SevenNet-0+D3(BJ) (machine-learned potential) predicts that gamma-silicon nitride (Fd-3m) (at 15 gigapascals) has a H − H(P63/m) of -77.34 meV/atom.